(CH3)2NH adsorbed on a bare RuO2(110) slab, coverage 0.85 per nm², intact
functional: rev-vdW-DF2
shortest bond from adsorbate N to surface Ru: 2.17 Å